With B2GP-PLYP-D3(BJ)//ωB97X-D3(BJ), we obtain for gaseous TeI⁺ (triplet, cation of: tellurium monoiodide) (remark: the singlet is spin-contaminated, so the true gap is probably about twice this) an Eel(S = 0) − Eel(S = 1) of 0.28 eV.

With r2SCAN-D4//ωB97X-D3(BJ), we obtain for gaseous Rh(CO)⁺ (triplet, cation of: carbonylrhodium) (remark: the singlet is spin-contaminated, so the true gap is probably about twice this) an Eel(S = 0) − Eel(S = 1) of 0.33 eV.

Calculations on gaseous Ir(OH)2⁻ (triplet, anion of: dihydroxoiridium) with ωB97M-V//ωB97X-D3(BJ) (remark: the singlet is spin-contaminated, so the true gap is probably about twice this) yield an Eel(S = 0) − Eel(S = 1) of 0.26 eV.

With PBE0-D3(BJ)//ωB97X-D3(BJ), we obtain for gaseous MoCp(NO) (name: (cyclopentadienyl)(nitrosyl)molybdenum) (remark: a ground state's spin is unsure) an Eel(S = 0) − Eel(S = 1) of 0.18 eV and a ΔEel(triplet → quintet) of 0.36 eV.

Calculations on gaseous W(OMe)3⁻ (triplet, anion of: trimethoxotungsten) with r2SCAN-D4//ωB97X-D3(BJ) yield an Eel(S = 0) − Eel(S = 1) of 0.43 eV.

Calculations on gaseous PtOCl⁻ (triplet, anion of: chlorooxoplatinum) with r2SCAN-D4//ωB97X-D3(BJ) (remark: the singlet is spin-contaminated, so the true gap is probably about twice this) yield an Eel(S = 0) − Eel(S = 1) of 0.30 eV.

With r2SCAN-D4//ωB97X-D3(BJ), we obtain for gaseous Sn(vinyl)⁻ (triplet, anion of: vinyltin) (remark: the singlet is spin-contaminated, so the true gap is probably about twice this) an Eel(S = 0) − Eel(S = 1) of 0.18 eV.

With r2SCAN-D4//ωB97X-D3(BJ), we obtain for gaseous MeCp⁺ (triplet, cation of: methylcyclopentadienyl radical) (remark: the singlet is spin-contaminated, so the true gap may differ much; a ground state's spin is unsure) an Eel(S = 0) − Eel(S = 1) of 0.09 eV.

With PBE0-D3(BJ)//ωB97X-D3(BJ), we obtain for gaseous ReBr5 (name: rhenium pentabromide) (remark: the singlet is spin-contaminated, so the true gap is probably about twice this) an Eel(S = 0) − Eel(S = 1) of 0.29 eV.

Calculations on gaseous RuMe3⁺ (triplet, cation of: trimethylruthenium) with ωB97M-V//ωB97X-D3(BJ) (remark: the singlet is spin-contaminated, so the true gap is probably about twice this) yield an Eel(S = 0) − Eel(S = 1) of 0.36 eV.

Calculations on gaseous Cu(acac)2⁺ (triplet, cation of: bis(acetylacetonato)copper) with B2GP-PLYP-D3(BJ)//ωB97X-D3(BJ) (remark: the singlet is spin-contaminated, so the true gap is probably about twice this; a ground state's spin is unsure) yield an Eel(S = 0) − Eel(S = 1) of 0.02 eV.

With B2GP-PLYP-D3(BJ)//ωB97X-D3(BJ), we obtain for gaseous BiF2⁻ (triplet, anion of: bismuth difluoride) (remark: a ground state's spin is unsure) an Eel(S = 0) − Eel(S = 1) of 0.05 eV.